Simulation summary

Formula & Symmetry & Theory & Result \\
\hline
As$_2$CaFe$_2$O$_9$ & Pnma & r2SCAN+U & ρ 4.12 g/cm^3; formation energy with respect to competing phases 36 meV/atom \\
I$_2$O$_4$Sr$_3$Te & Amm2 & r2SCAN & shear modulus 21 GPa; tensile modulus 52 GPa \\